Formula, Space group, System, Method, Remark, γ_surf [J m⁻²]
tetragonal HfAuAg, P4/mmm, "(1 1 0)-oriented surface, 9.9 Å slab", MACE-MPA-0 (machine-learned potential), -, 1.13
monoclinic ordered Mg₀.₅Zn₀.₅S₀.₇₅Te₀.₂₅, Cm, "(0 1 0)-oriented surface, 6.0 Å slab", PET-MAD-S 1.6 (machine-learned potential), -, 0.47
rhombohedral LaNiO₃, -, "(11-20)-oriented surface, 5.4 Å slab", PET-OMat-S (machine-learned potential), -, 0.90
tetragonal Mg₃VRh₄, P4/mmm, "(1 1 0)-oriented surface, 4.3 Å slab", PET-OMat-S (machine-learned potential), -, 1.53
tetragonal ordered LaP₀.₂Sb₀.₈, I4/mmm, "(1 1 0)-oriented surface, 12.7 Å slab", vdW-DF2, doubtful: it includes the strain energy of another functional's geometry, 0.48
orthorhombic Ta₁₁Ru, Immm, "(0 0 1)-oriented surface, 20.6 Å slab", r2SCAN meta-GGA, -, 2.72
tetragonal AgSn₅Sb₄, I4/mmm, "(1 0 0)-oriented surface, 6.0 Å slab", DFT (PBEsol), -, 0.27
orthorhombic Fe₃N₂, Pnma, "(1 0 0)-oriented surface, 5.7 Å slab", DFT (PBEsol), doubtful, 1.43
orthorhombic RuAl₂, Fddd, "(0 1 0)-oriented surface, 8.0 Å slab", DFT (PBEsol), -, 2.62
orthorhombic PbClBr, Pnma, "(1 1 0)-oriented surface, 7.8 Å slab", PET-OMAD-S (machine-learned potential), -, 0.17
tetragonal ScHfSn, P4/nmm, "(1 0 0)-oriented surface, 12.5 Å slab", DFT (PBEsol), -, 1.69
CsClF2, Pnnm, "(001) surface, 9.7 Å film", r²SCAN+D3(BJ)-ATM, -, 0.21
LaScP, I4/mmm, "(100) surface, 8.3 Å film", HSE06 hybrid DFT, doubtful: it includes the strain energy of another functional's geometry, 1.02
Nb3MoCN2, Immm, "(100) surface, 10.9 Å film", HSE06 hybrid DFT, doubtful: it includes the strain energy of another functional's geometry, 1.76
rutile VO2, P42/mnm, "(001) surface, 7.0 Å film", r2SCAN meta-GGA, doubtful, 1.60
ε-Au₃In, -, "(0 0 1)-oriented surface, 5.1 Å slab", r2SCAN meta-GGA, -, 0.53